Computed values

Crystal	Symmetry	Method	E_f [eV atom⁻¹]
Rh3Ag	Cmmm	LDA	0.25